Computed values

Task: estimate the OFR2 result for a neutral Cu vacancy in KH3Cu2Se2O10 (C2/m) (36-atom cell).
Answer: net magnetic moment of the simulation cell (spin only) 1 Bohr magnetons and max. atomic spin moment m_s 0.646 Bohr magnetons

Task: estimate the r²SCAN result for substitutional vanadium on the magnesium site in orthorhombic magnesium germanium nitride (No. 33) (1 in 8).
Answer: net magnetic moment of the simulation cell (spin only) 3 Bohr magnetons and max. atomic spin moment m_s 2.200 Bohr magnetons

Q: What does HISS give for substitutional iodine on the selenium site in NpSbSe (No. 129) (1 in 8)?
A: The net magnetic moment of the simulation cell (spin only) is 31.55 Bohr magnetons and the max. atomic spin moment m_s is 3.781 Bohr magnetons.

Q: What does HLE17 give for substitutional zinc on the silicon site (site 2 of 2) in SiO2 (silica) (No. 72) (1 in 12)?
A: The net magnetic moment of the simulation cell (spin only) is 1.992 Bohr magnetons and the max. atomic spin moment m_s is 0.647 Bohr magnetons.

Task: estimate the HSEsol result for substitutional platinum on the iridium site in Rb3IrO4 (No. 139) (1 in 4) (remark: doubtful: the cells may be in different spin or electronic states, so their differences needn't come from the stated change).
Answer: net magnetic moment of the simulation cell (spin only) 3 Bohr magnetons

Q: What does GGA-PBEsol give for substitutional chlorine on the sulfur site (site 1 of 3) in Ba2TeS4 (No. 11) (1 in 16)?
A: The net magnetic moment of the simulation cell (spin only) is 0.929 Bohr magnetons and the max. atomic spin moment m_s is 0.056 Bohr magnetons.

Q: What does r2SCANh give for Pb substituting for Al in BeGaAlSe4 (I-4) (1 in 8) (remark: doubtful)?
A: The net magnetic moment of the simulation cell (spin only) is 1 Bohr magnetons.

Task: estimate the WC result for substitutional lead on the aluminum site in YAlO3 (yttrium orthoaluminate) (No. 62) (1 in 8).
Answer: net magnetic moment of the simulation cell (spin only) 1 Bohr magnetons and max. atomic spin moment m_s 0.158 Bohr magnetons

Task: estimate the r²SCAN result for V substituting for Sn in Ba2TiSnO6 (Fm-3m) (1 in 4).
Answer: net magnetic moment of the simulation cell (spin only) 1 Bohr magnetons and max. atomic spin moment m_s 0.929 Bohr magnetons

Q: What does GGA-PBEsol give for a neutral missing zinc atom (site 2 of 3) in Zn6S5Se (No. 157) (36-atom cell) (remark: doubtful)?
A: The net magnetic moment of the simulation cell (spin only) is 0.218 Bohr magnetons and the max. atomic spin moment m_s is 0.051 Bohr magnetons.

Q: What does GGA-PBEsol give for a neutral missing tellurium atom (site 4 of 4) in Mo2VReTe8 (No. 44) (24-atom cell) (remark: doubtful)?
A: The net magnetic moment of the simulation cell (spin only) is 0.000 Bohr magnetons.

Task: estimate the DFT-LDA result for a neutral missing copper atom (site 1 of 2) in RbCuCl3 (rubidium copper trichloride) (No. 15) (40-atom cell) (remark: doubtful: the moment doesn't fit the electron count, so bands are partly filled on this k-mesh).
Answer: net magnetic moment of the simulation cell (spin only) 2.899 Bohr magnetons and max. atomic spin moment m_s 0.397 Bohr magnetons

Task: estimate the r²SCAN result for a neutral hydrogen interstitial in CoPbO6At (No. 149) (27-atom cell).
Answer: net magnetic moment of the simulation cell (spin only) 1 Bohr magnetons

Q: What does DD-PBE0 give for a neutral Sb-on-In antisite (next to 2 P and 2 Sb) in In5AlP4Sb2 (Pmm2) (24-atom cell)?
A: The net magnetic moment of the simulation cell (spin only) is 0.000 Bohr magnetons and the max. atomic spin moment m_s is 0.000 Bohr magnetons.

Q: What does GGA-PBEsol give for substitutional cobalt on the zinc site in sphalerite (zinc sulfide) (1 in 27)?
A: The net magnetic moment of the simulation cell (spin only) is 3 Bohr magnetons and the max. atomic spin moment m_s is 2.159 Bohr magnetons.

Q: What does DFT-LDA give for substitutional antimony on the sulfur site (site 2 of 6) in ZrSnPtS6 (No. 156) (1 in 24) (remark: doubtful)?
A: The net magnetic moment of the simulation cell (spin only) is 0.016 Bohr magnetons and the max. atomic spin moment m_s is 0.005 Bohr magnetons.

Q: What does r²SCAN give for substitutional lead on the tantalum site (site 2 of 2) in SrTa4O11 (No. 182) (1 in 8) (remark: doubtful: the moment doesn't fit the electron count, so bands are partly filled on this k-mesh)?
A: The net magnetic moment of the simulation cell (spin only) is 0.875 Bohr magnetons and the max. atomic spin moment m_s is 0.079 Bohr magnetons.

Q: What does TASK give for substitutional cobalt on the gallium site in zinc-blende gallium nitride (1 in 16)?
A: The net magnetic moment of the simulation cell (spin only) is 4.001 Bohr magnetons and the max. atomic spin moment m_s is 2.888 Bohr magnetons.

Q: What does GGA-PBEsol give for substitutional arsenic on the antimony site in U3Pd3Sb4 (No. 220) (1 in 16)?
A: The net magnetic moment of the simulation cell (spin only) is 24 Bohr magnetons and the max. atomic spin moment m_s is 1.924 Bohr magnetons.

Task: estimate the RS-DDH result for substitutional germanium on the antimony site in Sb2VO5 (No. 2) (1 in 8).
Answer: net magnetic moment of the simulation cell (spin only) 1 Bohr magnetons and max. atomic spin moment m_s 0.984 Bohr magnetons

Task: estimate the DFT-LDA result for substitutional sulfur on the oxygen site (2-fold site) in Ni2V2O7 (nickel pyrovanadate) (No. 12) (1 in 21).
Answer: net magnetic moment of the simulation cell (spin only) 12 Bohr magnetons and max. atomic spin moment m_s 1.507 Bohr magnetons

Task: estimate the r²SCAN result for a neutral Te vacancy (4-fold site) in Cs2Te3 (Immm) (35-atom cell) (remark: doubtful: the moment doesn't fit the electron count, so bands are partly filled on this k-mesh).
Answer: net magnetic moment of the simulation cell (spin only) 0.994 Bohr magnetons and max. atomic spin moment m_s 0.072 Bohr magnetons

Task: estimate the r²SCAN result for substitutional phosphorus on the oxygen site (site 3 of 4) in AsNbO4 (No. 7) (1 in 16).
Answer: net magnetic moment of the simulation cell (spin only) 1 Bohr magnetons and max. atomic spin moment m_s 0.484 Bohr magnetons

Task: estimate the SOGGA11 result for a neutral hydrogen interstitial in BrCl (bromine monochloride) (No. 63) (32-atom cell).
Answer: net magnetic moment of the simulation cell (spin only) 1 Bohr magnetons and max. atomic spin moment m_s 0.204 Bohr magnetons